DFT results

[r²SCAN] anticotunnite Mg₂Si, (001)-oriented surface, film thickness 4.0 Å: ionization energy = 3.02 eV
[optPBE-vdW] triclinic Ag₅In₄ (space group #2), (001)-oriented surface, film thickness 8.8 Å (remark: doubtful: it includes the strain energy of another functional's geometry): surface energy = 0.67 J/m²
[r²SCAN] orthorhombic V₃PN (space group #63), (110)-oriented surface, film thickness 8.8 Å: mean distance to the nearest neighbour = 2.010 Å, distance between the film's outermost nuclei = 7.934 Å, shortest distance between two atoms = 1.876 Å
[PBEsol] cubic Pd₇Te (space group #225): density of states within about 0.4 eV of the Fermi level = 1.210 states/eV per atom, shear modulus (Hill average) = 37.22 GPa, Young's modulus (Hill average) = 104.6 GPa, elastic constant C11 = 208.8 GPa, elastic constant C12 = 172.3 GPa, elastic constant C44 = 59.77 GPa
[HSE06] rhombohedral Pd₃Au₃Ag₃In₅Sn (space group #146): computed band gap = 0.00 eV
[HSE06] tetragonal MnCoGa (space group #107), (100)-oriented surface, film thickness 4.4 Å: computed band gap = 0.00 eV
[HSE06] monoclinic ordered NaLiMg₀.₅Zn₀.₅Te₂ (space group #8): hole mass (harmonic mean over directions) = 0.539 m_e, shear modulus (Hill average) = 13.15 GPa, Young's modulus (Hill average) = 33.57 GPa, energy of mixing from NaLiZnTe2 and NaLiMgTe2 in the P3m1 structure = 1.729 meV/atom, Poisson's ratio (Hill average) = 0.277, longitudinal speed of sound in a polycrystal = 3.260 km/s
[HSE06] orthorhombic YScO₃ (space group #31): bulk modulus = 155 GPa
[r²SCAN] tetragonal ordered In₀.₄Ga₀.₂Al₀.₄As (space group #119), neutral Al self-interstitial, simulation box of 50 atoms: largest shift of a host atom = 2.507 Å
[DD-r²SCANH] trigonal ordered AlAs₀.₁₂₅Sb₀.₈₇₅ (space group #156), Ge on the Al site (site 6 of 8), 1 out of 32 (remark: doubtful: the step to a band edge, which was taken from another method's bands, may not hold here): computed gap between filled and empty levels = 0.000 eV
[r²SCAN] rhombohedral MgSc₄PdCu₂ (space group #166): formation energy = -0.36 eV per atom
[AM05] TiHf4NbC6 (space group P3m1), neutral C interstitial, 48-atom cell: density of states within about 0.4 eV of the Fermi level = 0.221 states/eV per atom
[PBEsol] orthorhombic HfCrAl₄ (space group #51): density of states within about 0.4 eV of the Fermi level = 0.568 states/eV per atom, spin polarisation near the Fermi level = -8.36 %, shear modulus (Hill average) = 57.83 GPa, Young's modulus (Hill average) = 147.8 GPa, largest spin moment on one atom = 0.980 μB, Poisson's ratio (Hill average) = 0.278
[HSE06] tetragonal Fe₃CoPt₄ (space group #123) (remark: doubtful: it includes the strain energy of another functional's geometry): formation energy = -0.51 eV per atom
[HSE06] trigonal Y₂ZrRh₃ (space group #164), (101̄0)-oriented surface, film thickness 4.1 Å (remark: doubtful: it includes the strain energy of another functional's geometry): surface energy = 1.50 J/m²
[rev-vdW-DF2] A15 Mo₃Ir: density of states within about 0.4 eV of the Fermi level = 1.101 states/eV per atom
[PET-MAD-S 1.6 (machine-learned potential)] Ti2Ta (space group P6/mmm): formation energy = 0.03 eV per atom
[r²SCAN] orthorhombic TaNb₅Ru₆ (space group #71), (001)-oriented surface, film thickness 12.6 Å: work function = 4.47 eV
[optB88-vdW] orthorhombic ordered LaPd₂Ga₁.₅Al₀.₅ (space group #21): density of states within about 0.4 eV of the Fermi level = 0.655 states/eV per atom
[PBEsol] trigonal ordered LiBa₀.₅Sr₀.₅Sb (space group #164), neutral Sr on the Ba site, 24-atom simulation cell, with respect to the elemental phases: formation energy = 0.12 eV
[HSE06] rhombohedral ordered Mg₀.₄Zn₀.₆S₀.₂Se₀.₈ (space group #160), neutral S-site vacancy, 40-atom simulation cell, with respect to the elemental phases (remark: doubtful: it includes the strain energy of another functional's geometry): formation energy = 3.72 eV
[SCAN+rVV10] monoclinic Mg₃S₂Se (space group #9), (010)-oriented surface, film thickness 6.1 Å: electron affinity = 2.88 eV
[MACE-MPA-0+D3(BJ) (machine-learned potential)] trigonal ordered In₀.₁₂₅Ga₀.₈₇₅Te₀.₁₂₅Se₀.₈₇₅ (space group #156), Cl on the Se site (site 3 of 7), 1 out of 21: substitution energy = -0.12 eV
[PET-OMat-S (machine-learned potential)] tetragonal Ti₂NiAu (space group #99), Mn on the Ni site, 1 out of 8: substitution energy = 0.84 eV
[r²SCAN] rhombohedral KFeS₃ (space group #166): volume = 21.4 Å³ per atom
[r²SCAN] Co3Si (space group P63/mmc), In substituting for Si, 1 in 6 (remark: doubtful: the cells may be in different spin or electronic states, so their differences needn't come from the stated change): lattice constant a = 4.970 Å, lattice constant c = 4.126 Å, mean distance from the doped site to its 12 nearest neighbours = 2.590 Å, change in volume per atom = 8.942 %
[r²SCAN] CaNiIn₂, film with its surfaces parallel to the (001) planes, thickness ~8 Å, Sn replacing the outermost In atoms: density of states within about 0.2 eV of the Fermi level = 0.631 states/eV per atom
[PET-OMat-S (machine-learned potential)] tetragonal ordered Zr₁.₅Ti₀.₅CuAu₃ (space group #107): shear modulus (Hill average) = 39.66 GPa, Young's modulus (Hill average) = 108.5 GPa, highest zone-centre vibration of the computed cell = 204.7 cm⁻¹, energy of mixing from Zr2CuAu3 and Ti2CuAu3 in the P4mm structure = 9.876 meV/atom, Poisson's ratio (Hill average) = 0.368, longitudinal speed of sound in a polycrystal = 3.876 km/s
[BEEF-vdW] D019 WCo₃ (space group #194), Sr on the W site, 1 out of 6 (remark: doubtful: it includes the strain energy of another functional's geometry): substitution energy = 4.24 eV
[HSE06] CaO2, (001) film, about 14 Å thick: computed smallest direct gap = 4.140 eV
[OFR2] tetragonal Nb₂AlSb₃ (space group #115): density of states within about 0.4 eV of the Fermi level = 0.281 states/eV per atom
[r²SCAN] tetragonal ScNi₂Ge₂ (space group #139), (100)-oriented surface, film thickness 7.7 Å: work function = 4.44 eV